Calculated properties

the gas-phase reaction ZnMe(OtBu) → ZnMe + OtBu by a collision-limit estimate on ωB97M-V//PBE0-D3(BJ) (remark: not checked against measurements; unsure, as CCSD(T) disagrees) => upper limit of log10 k∞ (k∞ in s⁻¹) at 200 °C -22.8, upper limit of log10 k∞ (k∞ in s⁻¹) at 300 °C -15.7, upper limit of log10 k∞ (k∞ in s⁻¹) at 400 °C -10.6
(21-33) twin boundary of TaN with the WC structure by DFT (r2SCAN) (remark: a lower structure may exist) => closest N-N approach 2.76 angstrom, nearest-neighbour N–Ta spacing (minimum) 1.99 angstrom, closest Ta-Ta approach 2.65 angstrom
surface product of MoO2Br2 + N-H* → N-MoO2Br* + HBr on a-Si3N4 with 4.3 NH2 and 4.3 NH sites per square nanometer, H2 adsorbed, 1.16 nm² cell by optB88-vdW//r2SCAN+rVV10 (remark: not checked against measurements; one patch of a glass that a learned potential made; the precursor's own reaction is doubtful; the slab has a lower form) => non-dissociative adsorption energy (negative if bound) -0.13 eV
tetragonal germanium dioxide, gallium on the germanium site adjacent to hydrogen at an interstitial site, charge 0, C1 symmetry, atom: the defect's H, with 1 O as neighbours by DFT (r2SCAN) => highest local vibrational mode (LVM) frequency with only this atom allowed to move 3285 cm^-1, single-atom vibrational frequency along the axis of intermediate stiffness with all other atoms frozen 1253 cm^-1, single-atom vibrational frequency in the softest direction with all other atoms frozen 818 cm^-1
an isolated pair of neutral Cd and Os atoms, lowest electronic state found, relative to the separate atoms by scalar-relativistic Hartree-Fock (remark: not checked against measurements) => pair potential V(r) at r = 0.4 Å 8106.8 eV, pair potential V(r) at r = 0.45 Å 5606.6 eV, pair potential V(r) at r = 0.5 Å 3992.9 eV, pair potential V(r) at r = 0.6 Å 2181.9 eV, pair potential V(r) at r = 0.7 Å 1253.5 eV, pair potential V(r) at r = 0.8 Å 734.2 eV
HfZrO4 in Pc, Al on Zr's site, polar orthorhombic phase, Hf and Zr in alternate (001) planes, charge +1, spin 1, about C1 symmetry, nucleus: Al with 6 O at 1.90 to 2.03 Å, part of the defect, 1.95 Å from the atom with the most spin by PBEsol on HSE06 geometries (remark: a lower, rearranged state exists; the isotropic part lacks core polarization) => isotropic hyperfine parameter a for ²⁷Al -17.7 MHz, axial part b of the aluminum-27 hyperfine interaction (A∥ = A_iso + 2b) -0.18 MHz
gas-phase reaction CH3C(CH2)OH → CH3CCH + H2O by optB88-vdW//PBE0-D3(BJ) (remark: not checked against measurements) => reaction enthalpy at 298 K 127.9 kJ mol⁻¹
Si(111), with one H on each top Si atom, etch step (*Si)GeF3 + HCl(g) → *SiH + GeClF3(g) (HCl breaking the last Ge-Si back bond), 1.15 nm² cell by transition-state theory on rev-vdW-DF2//r2SCAN+rVV10 (remark: r2SCAN+rVV10 missed its lab check on barriers; a lower path may exist) => log base 10 of the number of barrier crossings per second per open site from the gas at 25 °C and 1 Torr -24.7, log base 10 of the number of barrier crossings per second per open site from the gas at 250 °C and 1 Torr -13.0, log base 10 of the number of barrier crossings per second per open site from the gas at 600 °C and 1 Torr -6.6, base-10 logarithm of the first-order rate constant in s⁻¹ for reaction of the adsorbed reactant at 25 °C -19.2, base-10 logarithm of the first-order rate constant in s⁻¹ for reaction of the adsorbed reactant at 250 °C -6.0